Calculated properties

crystal; theory; remark; σ_site of the lowest single-jump barrier for Cl migration, charge -1 [eV]
interstitial chlorine in amorphous InGaZnO₄ quenched at 270 K/ps; r2SCAN; "a learned potential made the glass; not checked against measurements; a lower hop is often missed; one hop doesn't show how mobile it is"; 0.47